WC (space group No. 187) (WC structure, under uniaxial compressive stress along [10-10]) was studied in DFT-r2SCAN (remark: past the first instability in r2SCAN), where its length of the most stretched W–C bond at 16% compressive strain equals 2.227 Å, its length of the most stretched W–C bond at 17% compressive strain equals 2.235 Å and its length of the most stretched W–C bond at 18% compressive strain equals 2.248 Å.